| Compound | Symmetry | Case | Functional | Remark | Result |
|---|---|---|---|---|---|
| monoclinic hafnium oxide | - | Ir atom occupying a Hf lattice site, M$_{tot}$ = 1 μ_B at q = -4, M$_{tot}$ = 0 μ_B at q = -5, metastable state at q = -4 | hybrid DFT (HSE06) | it has rearranged away from the named sites; one charge is never the lowest (negative U); the host also self-traps holes; such values missed their lab check | PL band width W(0 K) for hole capture by the -5 state 0.48 eV |
| GaN (gallium nitride) | - | Si atom occupying a N lattice site, N↑ − N↓ equivalent to 0 μB at q = +3 and 1 μB at q = +2 | hybrid DFT (HSE06) | it has rearranged away from the named sites; one charge is never the lowest (negative U); the same atoms are lower as another defect; such values missed their lab check | full width at half maximum of the emission band at 0 K for electron capture at charge +3 0.37 eV; PL band width W(0 K) for hole capture by the +2 state 0.36 eV |
| monoclinic zirconia | - | Os atom occupying a Zr lattice site, M$_{tot}$ = 1 μ_B at q = -3, M$_{tot}$ = 0 μ_B at q = -4, metastable state at q = -3 | DFT (r2SCAN) | one charge is never the lowest (negative U); the host also self-traps holes; such values missed their lab check | PL band width W(0 K) for hole capture by the -4 state 0.49 eV |
| zinc-blende SiGe | - | Ni atom occupying a Si lattice site, ordered alloy, total magnetic moment 2 μB for q = 0 and 1 μB for q = -1 | DD-r2SCAN | the same atoms are lower as another defect; the spin is unsure; such values missed their lab check | PL band width W(0 K) for hole capture by the -1 state 0.10 eV |
| 4H-SiC | P63mc | interstitial W, net spin 0 μB at charge +2 and 1 μB at charge +1 | DD-r2SCAN | such values missed their lab check | full width at half maximum of the emission band at 0 K for electron capture at charge +2 0.30 eV; PL band width W(0 K) for hole capture by the +1 state 0.30 eV |
| beta-Si3N4 | P63/m | As on Si's site, net spin 1 μB at charge 0 and 0 μB at charge -1, in a metastable form at charge 0 | hybrid DFT (HSE06) | it has rearranged away from the named sites; one charge is never the lowest (negative U); such values missed their lab check | full width at half maximum of the emission band at 0 K for electron capture at charge 0 0.68 eV; PL band width W(0 K) for hole capture by the -1 state 0.63 eV |
| monoclinic gallium oxide | - | C atom occupying an O lattice site, O site with Ga coordination number 3 and average bond distance 1.87 Å, supercell moment 0 μB for charge +2, 1 μB for charge +1, metastable atomic arrangement for charge +2 | DD-r2SCAN | one charge is never the lowest (negative U); a lower electronic state was found; such values missed their lab check | full width at half maximum of the emission band at 0 K for electron capture at charge +2 0.61 eV |
| Si (silicon) | - | substitutional Nb, N↑ − N↓ equivalent to 1 μB at q = 0 and 2 μB at q = -1 | DFT (r2SCAN) | such values missed their lab check | full width at half maximum of the emission band at 0 K for electron capture at charge 0 0.07 eV; PL band width W(0 K) for hole capture by the -1 state 0.06 eV |
| cubic diamond (carbon) | - | interstitial H, N↑ − N↓ equivalent to 1 μB at q = 0 and 0 μB at q = -1 | HISS | such values missed their lab check | full width at half maximum of the emission band at 0 K for electron capture at charge 0 0.31 eV; PL band width W(0 K) for hole capture by the -1 state 0.28 eV |
| alpha-alumina | - | interstitial Rh, M$_{tot}$ = 0 μ_B at q = +3, M$_{tot}$ = 1 μ_B at q = +2, metastable state at q = +3 | HISS | such values missed their lab check | full width at half maximum of the emission band at 0 K for electron capture at charge +3 0.86 eV; PL band width W(0 K) for hole capture by the +2 state 0.84 eV |
| alpha-quartz silica | - | complex of an O-site vacancy and a P atom occupying a Si lattice site, M$_{tot}$ = 1 μ_B at q = 0, M$_{tot}$ = 0 μ_B at q = -1, metastable state at q = -1 | DD-r2SCAN | such values missed their lab check | full width at half maximum of the emission band at 0 K for electron capture at charge 0 0.67 eV; PL band width W(0 K) for hole capture by the -1 state 0.64 eV |
| hafnon (hafnium silicate) | - | Si-site vacancy, M$_{tot}$ = 1 μ_B at q = -1, M$_{tot}$ = 2 μ_B at q = -2, metastable state at q = -2 | hybrid DFT (HSE06) | one charge is never the lowest (negative U); a lower electronic state was found; such values missed their lab check | PL band width W(0 K) for hole capture by the -2 state 0.53 eV |
| wurtzite AlN | P63mc | Si on N's site, net spin 2 μB at charge +1 and 1 μB at charge 0 | hybrid DFT (HSE06) | such values missed their lab check | PL band width W(0 K) for hole capture by the 0 state 0.47 eV |
| ZnO (zinc oxide) | - | oxygen divacancy, N↑ − N↓ equivalent to 1 μB at q = +1 and 0 μB at q = 0 | DD-r2SCAN | one charge is never the lowest (negative U); the pair isn't bound at some charges; such values missed their lab check | PL band width W(0 K) for hole capture by the 0 state 0.36 eV |
| InGaZnO$_4$ (IGZO) | No. 10 | Os atom occupying a Ga lattice site, no cation disorder, net spin moment per supercell 1 μB in charge state +2 and 0 μB in charge state +1 | HISS | the spin is unsure; such values missed their lab check | PL band width W(0 K) for hole capture by the +1 state 0.51 eV |